tetragonal P42/nmc ZrO2, pinned to the (111) surface mesh of the polar phase at +2% biaxial strain, own lowest-energy film orientation by r²SCAN (remark: not checked against measurements) → short lattice constant of the pseudocubic cell 5.126 angstrom, intermediate-length cell edge in the pseudocubic setting 5.126 angstrom, longest pseudocubic lattice parameter 5.268 angstrom
Be-doped m-HfO2 (P21/c), 3.12 cat% Be, with 1.56% compensating O vacancies, cell and ions relaxed to zero stress, single Hf31BeO63 SQS cell by r²SCAN (remark: not checked against measurements) → short lattice constant of the pseudocubic cell 5.106 angstrom, intermediate-length cell edge in the pseudocubic setting 5.174 angstrom, longest pseudocubic lattice parameter 5.297 angstrom
Lu-doped antipolar orthorhombic Pbca HfO2 with 12.5% Lu on the cation sites and 3.12% charge-compensating O vacancies on the O sites, cell and ions relaxed to zero stress, single Hf28Lu4O62 SQS cell by PBEsol (remark: not checked against measurements) → short lattice constant of the pseudocubic cell 5.028 angstrom, intermediate-length cell edge in the pseudocubic setting 5.094 angstrom, longest pseudocubic lattice parameter 5.230 angstrom
Pbca-Hf0.5Zr0.5O2 (antipolar orthorhombic polymorph), epitaxially strained to the (001) plane of the polar phase at -2% biaxial strain, in its own lowest-energy orientation, single Hf16Zr16O64 SQS by r²SCAN (remark: not checked against measurements) → short lattice constant of the pseudocubic cell 4.950 angstrom, intermediate-length cell edge in the pseudocubic setting 5.161 angstrom, longest pseudocubic lattice parameter 5.255 angstrom